Simulation summary

PdTe₄Zr (P3̄m1) / PET-OMat-S (machine-learned potential) / minimum optical phonon frequency ω_min at the Γ point (imaginary modes negative): 19.01 cm^-1
NiRuTiZn (Pmmm) / GGA-PBEsol / minimum optical phonon frequency ω_min at the Γ point (imaginary modes negative): 150.4 cm^-1 / electron-phonon coupling strength λ: 0.079 / electron MFP at room temperature: 27.14 nm
AuCuGa₂O₄ (P6̄m2), under an applied pressure of 8 GPa / HSE / minimum optical phonon frequency ω_min at the Γ point (imaginary modes negative): 44.47 cm^-1
D0a NbNi₃, under biaxial strain of -1.6% in the (010) plane / GGA-PBEsol / minimum optical phonon frequency ω_min at the Γ point (imaginary modes negative): 154.0 cm^-1
GeNi (P4/nmm) / GGA-PBEsol / minimum optical phonon frequency ω_min at the Γ point (imaginary modes negative): 123.7 cm^-1
Br₂Pb₂Te (R3̄m) / rVV10 / minimum optical phonon frequency ω_min at the Γ point (imaginary modes negative): 40.31 cm^-1
ordered Ga₀.₄Al₀.₆P₀.₄Sb₀.₆ (R3m), under an applied pressure of 6 GPa / r²SCAN / minimum optical phonon frequency ω_min at the Γ point (imaginary modes negative): 35.81 cm^-1
AlBrS (C2/m) / PET-OMat-S+D3(BJ) (machine-learned potential) / minimum optical phonon frequency ω_min at the Γ point (imaginary modes negative): 43.33 cm^-1
GaInO₄Zn (R3m), uniaxially strained by -4.5% along [112̄0], zero transverse strain / GGA-PBEsol / minimum optical phonon frequency ω_min at the Γ point (imaginary modes negative): 80.56 cm^-1
L12 InPt₃ / vdW-DF / minimum optical phonon frequency ω_min at the Γ point (imaginary modes negative): 84.45 cm^-1
Ag₂GeMgS₄ (P4̄2m) / r²SCAN / minimum optical phonon frequency ω_min at the Γ point (imaginary modes negative): 33.73 cm^-1 / direction-averaged lattice contribution to the thermal conductivity at room temperature: 1.247 W/m·K / κ_ph(300 K) perpendicular to the c axis: 1.438 W/m·K / isotopically pure lattice thermal conductivity κ_pure at room temperature, averaged over x, y and z: 1.255 W/m·K
CoNbPb (F4̄3m), using the NbIrPb cell parameters / LDA / minimum optical phonon frequency ω_min at the Γ point (imaginary modes negative): 138.9 cm^-1
ordered Ge₀.₅Si₂.₅C (Amm2), under an applied pressure of 3 GPa / GFN1-xTB (tight binding) / minimum optical phonon frequency ω_min at the Γ point (imaginary modes negative): 56.47 cm^-1
MoS₃ (P6₃) / PET-MAD-S 1.6 (machine-learned potential) / minimum optical phonon frequency ω_min at the Γ point (imaginary modes negative): 57.19 cm^-1
Sc3O (P63/mcm) / GGA-PBEsol / minimum optical phonon frequency ω_min at the Γ point (imaginary modes negative): 164.8 cm^-1 / basal-plane ρ_e-ph at room temperature: 51.61 μΩ·cm / phonon contribution to the c-axis resistivity at room temperature: 29.00 μΩ·cm / electron-phonon coupling strength λ: 0.295 / electron MFP at room temperature: 3.813 nm
BrCl₂HRb₄ (P2/m) / r²SCAN / minimum optical phonon frequency ω_min at the Γ point (imaginary modes negative): 36.20 cm^-1 / mean electronic dielectric constant ε_∞: 2.362 / direction-averaged n(0): 1.537